Calculated properties

titanium disilicide (space group Fddd), Sc dissolved, rich limits from the elemental reference phases or the onset of spontaneous vacancy formation, neglecting secondary compound phases by PBEsol on r2SCAN geometries (remark: the same calculation in r2SCAN missed its lab check; this route is in doubt) -> activation energy for Ti-vacancy-mediated diffusion at equilibrium under Ti-rich conditions, referenced to the most stable site 8.46 eV, activation energy for Ti-vacancy-mediated diffusion at equilibrium under Si-rich conditions, referenced to the most stable site 5.99 eV